gallium zinc oxide (amorphous, 1 Ga per 1 Zn), Zn atom (bonded to 4 O; to 5 O without the defect; 1.83 Å from the defect) at an O vacancy (charge 0; the missing O was bonded to 1 Ga and 3 Zn; nearest metals Zn at 1.4 Å, Zn at 1.8 Å, Zn at 2.1 Å, Ga at 2.2 Å and Ga at 3.5 Å) by LAK on r2SCAN geometries (remark: such values missed their lab check; a learned potential made the glass; the sign means little, as η is near 1) → ⁶⁷Zn C_Q -10.1 MHz
low-density a-InGaZnO4 (ρ = 4.75 g/cm³), Zn atom (bonded to 4 O; 3.27 Å from the defect) at an O vacancy with one H 4.3 Å away (charge +1; as H on metal; the missing O was bonded to 2 In and 1 Ga; the metals nearest to the vacant site are Ga at 1.9 Å, In at 2.4 Å, In at 2.9 Å, Zn at 3.3 Å and Zn at 4.0 Å) by HSE06 on r2SCAN geometries (remark: such values missed their lab check; a learned potential made the glass) → ⁶⁷Zn C_Q 42.9 MHz
amorphous multicomponent oxide with In, Ga and Zn cations in a mole ratio of 2:1:2, Zn atom (bonded to 4 O; 2.87 Å from the defect) at interstitial H (charge +1; as a hydroxyl; nearest metals Zn at 2.4 Å, In at 2.7 Å, In at 2.7 Å, In at 2.8 Å and Zn at 2.9 Å) by HSE06 on r2SCAN geometries (remark: such values missed their lab check; a learned potential made the glass) → ⁶⁷Zn C_Q -27.4 MHz
indium zinc oxide (amorphous, 1 In per 2 Zn), Zn atom (bonded to 4 O; 3.31 Å from the defect) at an O vacancy holding one H (charge +1; as H on metal; the missing O was bonded to 1 In and 3 Zn; nearest metals Zn at 1.9 Å, Zn at 1.9 Å, In at 2.4 Å, Zn at 2.8 Å and In at 3.0 Å) by r2SCAN meta-GGA (remark: such values missed their lab check; a learned potential made the glass; includes a lasting rearrangement of the glass) → ⁶⁷Zn C_Q 23.6 MHz, EFG asymmetry parameter η 0.55
indium zinc oxide (amorphous, 1 In per 3 Zn), Zn atom (bonded to 4 O; 3.50 Å from the defect) at an O vacancy (charge +2; the missing O was bonded to 1 In and 2 Zn; nearest metals Zn at 2.2 Å, In at 2.2 Å, Zn at 2.2 Å, Zn at 2.5 Å and Zn at 2.8 Å) by r2SCAN meta-GGA (remark: such values missed their lab check; a learned potential made the glass) → ⁶⁷Zn C_Q 21.2 MHz, EFG asymmetry parameter η 0.45
amorphous multicomponent oxide with In, Ga and Zn cations in a mole ratio of 2:3:1, Zn atom (bonded to 3 O; to 4 O without the defect; 2.85 Å from the defect) at an O vacancy holding one H (charge +1; as H on metal; the missing O was bonded to 2 Ga and 1 Zn; nearest metals Ga at 1.7 Å, Zn at 2.2 Å, Ga at 2.2 Å, Zn at 2.8 Å and Ga at 3.2 Å) by r2SCAN meta-GGA (remark: such values missed their lab check; a learned potential made the glass; includes a lasting rearrangement of the glass) → ⁶⁷Zn C_Q 44.7 MHz, EFG asymmetry parameter η 0.16
amorphous Ga-Zn oxide (Ga:Zn = 1:5), Zn atom (bonded to 4 O; 3.19 Å from the defect) at an O vacancy (charge +2; the missing O was bonded to 5 Zn; nearest metals Zn at 2.3 Å, Zn at 2.3 Å, Zn at 2.4 Å, Zn at 2.6 Å and Zn at 2.7 Å) by HSE06 on r2SCAN geometries (remark: such values missed their lab check; a learned potential made the glass; includes a lasting rearrangement of the glass) → ⁶⁷Zn C_Q 31.3 MHz
amorphous multicomponent oxide with In, Ga and Zn cations in a mole ratio of 2:1:3, Zn atom (bonded to 4 O and 1 H; to 4 O without the defect; 1.83 Å from the defect) at an O vacancy holding two H (charge 0; as two H on metals; the missing O was bonded to 3 In and 1 Zn; nearest metals In at 2.0 Å, Zn at 2.3 Å, In at 2.5 Å, In at 2.5 Å and Zn at 2.6 Å) by r2SCAN meta-GGA (remark: such values missed their lab check; a learned potential made the glass) → ⁶⁷Zn C_Q 17.2 MHz, EFG asymmetry parameter η 0.37
amorphous In-Zn oxide (In:Zn = 1:5), Zn atom (bonded to 4 O at 1.91 to 2.08 Å), defect-free, quenched sample 5 by HSE06 on r2SCAN geometries (remark: such values missed their lab check; a learned potential made the glass) → ⁶⁷Zn C_Q -17.0 MHz
amorphous In-Ga-Zn oxide (In:Ga:Zn = 1:3:2), Zn atom (bonded to 4 O; 2.77 Å from the defect) at an O vacancy with one H 3.9 Å away (charge -1; as H on metal; the missing O was bonded to 1 Ga and 3 Zn; the metals nearest to the vacant site are Ga at 1.6 Å, Zn at 1.6 Å, Ga at 2.0 Å, Ga at 3.2 Å and Ga at 3.3 Å) by r2SCAN meta-GGA (remark: such values missed their lab check; a learned potential made the glass; it may ionize in a larger cell; metals trap two of the electrons, and in HSE06 such forms are almost never as stable as charge +1) → ⁶⁷Zn C_Q -21.7 MHz, EFG asymmetry parameter η 0.23
amorphous multicomponent oxide with In, Ga and Zn cations in a mole ratio of 4:1:1, Zn atom (bonded to 4 O; 3.39 Å from the defect) at an O vacancy (charge +2; the missing O was bonded to 3 In; nearest metals In at 2.3 Å, In at 2.5 Å, In at 2.8 Å, In at 3.0 Å and In at 3.1 Å) by HSE06 on r2SCAN geometries (remark: such values missed their lab check; a learned potential made the glass) → ⁶⁷Zn C_Q -26.8 MHz
amorphous multicomponent oxide with In, Ga and Zn cations in a mole ratio of 1:1:2, Zn atom (bonded to 4 O; to 5 O without the defect; 2.18 Å from the defect) at an O vacancy with one H 3.1 Å away (charge -1; as H on metal; the missing O was bonded to 1 In, 1 Ga and 2 Zn; the metals nearest to the vacant site are In at 1.7 Å, In at 2.1 Å, Zn at 2.2 Å, Ga at 2.7 Å and Zn at 3.2 Å) by HSE06 on r2SCAN geometries (remark: such values missed their lab check; a learned potential made the glass; metals trap two of the electrons, and in HSE06 such forms are almost never as stable as charge +1; includes a lasting rearrangement of the glass) → ⁶⁷Zn C_Q 42.7 MHz